First-principles data

compound	system	method	remark	length of the shortest oxygen–hafnium bond [Å]	maximum bond distance r_max(O–Hf) [Å]	oxygen–zinc bond distance to the adsorbate [Å]
HfO2(001) (monoclinic, fluorinated, bridging F: 7.6 nm⁻²)	surface O atom (bonded to 2 Hf, and to Zn of the adsorbate; 0.3 Å below the adsorbate-free surface's top heavy atom) beside intact adsorbed ZnEt2, adsorption density 0.95 nm⁻²	r2SCAN+rVV10	one of several forms of this termination; the surface is metastable, as it has a lower form	1.97	1.98	2.06